Formula & Symmetry & Case & Theory & Remark & Result & experiment \\
\hline
KMnPdF₅ & Amm2, no. 38 & element: Pd & r²SCAN+U+V (U and V by linear response) & - & Eg (r2SCAN+U+V) 4.17 eV & - \\
Ba₆AsN₃ & P6₃/m, no. 176 & - & r2SCAN & - & magnetic moment per atom 0.00 μ_B/atom & - \\
CeNi₂Al₅ & Immm, no. 71 & - & r2SCAN & - & density 4.89 g/cm3; energy relative to competing phases -23 meV/atom; crystal binding energy relative to isolated atoms 4.52 eV per atom; DOS at the Fermi level 0.38 per eV per atom & - \\
thallium tetrafluoroborate & Fm3̄m, no. 225 & - & HSE06 & - & calculated smallest direct gap 5.19 eV & - \\
TlSr₂MnO₅ & P4/mmm, no. 123 & - & r²SCAN+U & - & density 6.91 g/cm3; energy relative to competing phases 35 meV/atom & - \\
CsAgPoTe & P4/nmm & - & r²SCAN+rVV10 & - & heat of formation -0.59 eV per atom & - \\
AgBaPrSe₃ & Cmcm, no. 63 & - & PBE & - & density 5.94 g/cm3; energy relative to competing phases -44 meV/atom & - \\
YMoI₄Br₂ & C2, no. 5 & - & r²SCAN+rVV10 & - & average volume per atom 48.2 Å³ per atom & - \\
AcSbAs & Cmce, no. 64 & - & r²SCAN+rVV10 & - & average volume per atom 29.9 Å³ per atom & - \\
TlCu₃S₂ & P6₃/mmc, no. 194 & - & HSE06 & - & heat of formation -0.32 eV per atom & TlCu3S2 (C2/m): formation enthalpy -159.2 kJ/mol (298 K, EMF) \\
NaCr2O4 & P21/m & - & r²SCAN+U & the magnetic order is undecided & magnetic moment per atom 0.71 μ_B/atom & - \\
MnVO₃ & Cc, no. 9 & - & r²SCAN+U & - & heat of formation -2.27 eV per atom & - \\
triiron boride & Cmcm, no. 63 & - & r2SCAN & - & density 7.46 g/cm3; energy relative to competing phases 15 meV/atom; crystal binding energy relative to isolated atoms 5.21 eV per atom; DOS at the Fermi level 0.37 per eV per atom & Fe3B (tetragonal, I-4): density 7.3 g/cm³ (theoretical density) \\
chalcopyrite-type zinc tin phosphide & - & - & DD-RSH-CAM with spin-orbit coupling & - & calculated energy band gap 1.77 eV & band gap 1.45 eV (chalcopyrite) \\
ZnAl4TcSe8 & P-4 & double counting: following, kelvin: 600 & PBEsol+DMFT at 600 K & - & relative spectral weight of the magnetic ions at the poorer edge of that gap 45 % & - \\
Cr5ReSi2 & P-4m2 & - & r2SCAN & - & G-modulus 148 GPa; elastic modulus (E) 348 GPa & - \\